Simulation summary

- RhAu4 (I4/m): r2SCAN+rVV10 energy of formation 0.10 eV/atom
- HfTa<sub>5</sub>C<sub>6</sub> (C2/m, No. 12), Cd in dilute solid solution: DFT-r2SCAN heat of solution of Cd 3.68 eV, heat of solution of Cd at saturation 3.68 eV, change of volume by one atom of Cd 2.4 Å³
- Hf<sub>3</sub>SnO<sub>8</sub>(1-10) surface (P1, No. 1), against: InP: DFT-r2SCAN (remark: from the mean of two faces 0.4 eV apart; a learned potential puts a cut that couldn't be used 0.28 J/m² lower) semilocal ionisation energy 6.47 eV, semilocal electron affinity 2.21 eV
- ScRhAl (I4mm, No. 107): DFT-r2SCAN bulk modulus 125 GPa
- Cu3Ti-type Cu<sub>3</sub>Sn: DFT-r2SCAN energy of formation 0.03 eV/atom; vs lab value: formation enthalpy = -32.8 kJ/mol (orthorhombic Cu3Ti type)
- Ba2SnSb3 (Pnma): r2SCAN+rVV10 net moment 0.00 μB/atom
- TiPdAu<sub>2</sub>(001) surface (Pmmn, No. 59): DFT-r2SCAN (remark: on (001), O next to Ti, H to Pd and Ti) barrier to splitting adsorbed H2O in r2SCAN 0.69 eV, transition-state energy for splitting H2O in r2SCAN -0.003 eV
- SnGe<sub>7</sub>O<sub>16</sub>(332) surface (Pmmm, No. 47): DFT-r2SCAN surface energy 1.36 J/m2
- SrZnBi2 (I4/mmm), (103) surface: r2SCAN+rVV10 work function 3.31 eV
- Ho<sub>2</sub>GeSi (Amm2, No. 38), neutral silicon vacancy (V<sub>Si</sub>), Si-rich: DFT-r2SCAN defect formation energy 2.41 eV
- Rb3KCdCl6 (R-3c): r2SCAN+rVV10 net moment 0.00 μB/atom
- Zr<sub>5</sub>Sn<sub>3</sub> (P6<sub>3</sub>/mcm, No. 193): RPBE adsorption energy of H by RPBE -1.356 eV
- chalcopyrite CdSiAs2 (I-42d): HSE06+D3 theoretical least direct gap 1.69 eV, density 5.24 g/cm³, energy above competing phases -45 meV/atom; vs lab value: band gap = 1.6 eV, density = 5.12 g/cm³ (chalcopyrite, from lattice constants)
- Ca2SnS4 (Pnma): r2SCAN+rVV10 net moment 0.00 μB/atom
- NaNb<sub>3</sub>O<sub>8</sub> (P2<sub>1</sub>/m, No. 11), no spin: DFT-r2SCAN density 3.85 g/cm³, cohesive energy 6.33 eV/atom
- Ca3Si2O6(OH)2·2H2O (Cc), neutral O vacancy, O-rich: DFT-r2SCAN defect formation energy 3.63 eV
- CaMg15Sn16O48 (R3): r2SCANh energy of formation -2.31 eV/atom
- NaSr7Ti6Ir2O24 (P1): DFT-HSE06 largest atomic moment 0.81 μB, magnetisation 0.07 T
- RhSbTe (P2<sub>1</sub>3, No. 198), hydrogen in an interstitial position (H<sub>i</sub>): a hydrogen-like model (on r2SCAN+rVV10's band mass) (remark: a hydrogen-like estimate) defect's deepest level, from the nearer band edge 0.03 eV, defect's donor level, below the conduction-band bottom 0.03 eV
- Cu<sub>2</sub>Al<sub>2</sub>Te<sub>3</sub>Se(110) surface (C2, No. 5): r2SCAN+rVV10 surface energy 0.55 J/m2
- Pb<sub>2</sub>CdTeO<sub>6</sub> (C2/c, No. 15): DFT-HSE06 net moment 0.00 μB/atom
- Li<sub>2</sub>CdSnSe<sub>4</sub> (I-42m, No. 121): r2SCAN+rVV10 shear modulus 14 GPa, Young's modulus 38 GPa
- Li<sub>2</sub>GeVO<sub>5</sub> (P4/nmm, No. 129): r2SCAN+rVV10 bulk modulus 108 GPa
- TiRh<sub>4</sub>Be<sub>3</sub> (P4/mmm, No. 123): DFT-r2SCAN mean energy of a set of vacancies 2.08 eV
- FePd<sub>15</sub>Cu<sub>4</sub> (P4/mmm, No. 123): DFT-r2SCAN density 11.15 g/cm³, energy above competing phases 16 meV/atom, cohesive energy 4.17 eV/atom, states at Fermi level 0.97 per eV per atom
- Ca2Zr3O8 (C2/m), neutral Zr vacancy: DFT-r2SCAN change of the net moment by a vacancy 0.00 μB
- AgMg<sub>2</sub>InTe<sub>4</sub> (I-42m, No. 121): r2SCAN+rVV10 energy of formation -0.67 eV/atom
- Zn<sub>3</sub>BeS<sub>4</sub> (I-42m, No. 121): r2SCAN+rVV10 density 3.85 g/cm³, energy above competing phases 10 meV/atom, cohesive energy 3.68 eV/atom
- RbSr<sub>2</sub>BiO<sub>5</sub> (Pnma, No. 62), neutral bismuth vacancy (V<sub>Bi</sub>), Bi-rich: DFT-r2SCAN defect formation energy 6.68 eV
- 1T-MoS2 (P-3m1): optB86b-vdW theoretical band gap 0.00 eV
- MgHg<sub>4</sub>Se<sub>5</sub> (I-4, No. 82): r2SCAN+rVV10 energy of formation -0.46 eV/atom
- Sc<sub>6</sub>As<sub>2</sub>S (C2/m, No. 12): r2SCAN+rVV10 energy of formation -1.23 eV/atom